## ZrTeSeCl2 (Cm)
vdW-DF3-opt1 results
average DOS within approximately ±0.4 eV of the Fermi level: 0.178 states/eV per atom
mixing enthalpy with respect to C2/m ZrSe2Cl2 and C2/m ZrTe2Cl2: 0.505 meV/atom

## HfCu (Cmme)
v2-sregTM results
average DOS within approximately ±0.4 eV of the Fermi level: 0.531 states/eV per atom

## Zn2Ni3CoSc6 (I4mm), +1.6% biaxial strain in the (001) plane, other dimensions held
DFT-r2SCAN results
average DOS within approximately ±0.4 eV of the Fermi level: 0.653 states/eV per atom
energy relative to the unstrained structure: 6.294 meV/atom
average in-plane stress (tensile positive): 3.725 GPa

## paramontroseite VO2, +2.4% biaxial strain in the (010) plane, other dimensions held
optB86b-vdW+SOC results
average DOS within approximately ±0.4 eV of the Fermi level: 0.537 states/eV per atom
largest on-site spin moment: 1.034 Bohr magnetons
highest atom-resolved orbital moment m_L in absolute value: 0.026 Bohr magnetons

## SrCaLa4C2Sn2 (I4/mmm)
rev-vdW-DF2 results
average DOS within approximately ±0.4 eV of the Fermi level: 0.369 states/eV per atom

## SnGe4C7 (P3m1)
GFN1-xTB (tight binding) results
average DOS within approximately ±0.4 eV of the Fermi level: 0.161 states/eV per atom

## Ga3Ba2Si (P6/mmm)
DFT-r2SCAN results
average DOS within approximately ±0.4 eV of the Fermi level: 0.430 states/eV per atom

## Zr3TiTe8 (R-3m)
r²SCAN+D3(BJ) results
remark: doubtful
average DOS within approximately ±0.4 eV of the Fermi level: 0.293 states/eV per atom

## V3Cr2 (Fmmm)
DFT-HSE06 results
remark: doubtful: it relaxed to a cell whose proportions differ from the given one's by over 8%
average DOS within approximately ±0.4 eV of the Fermi level: 0.670 states/eV per atom

## SnAl2Co2Si (Imma)
DFT (LDA) results
average DOS within approximately ±0.4 eV of the Fermi level: 0.568 states/eV per atom
DOS spin polarization near E_F: 0.94 %
largest on-site spin moment: 0.213 Bohr magnetons

## Bi2Pd8PtNi (C2/m), at 4.5 GPa
vdW-DF3-opt2 results
average DOS within approximately ±0.4 eV of the Fermi level: 0.861 states/eV per atom

## AlTaCd2B8 (P6/mmm)
rev-vdW-DF2 results
average DOS within approximately ±0.4 eV of the Fermi level: 0.203 states/eV per atom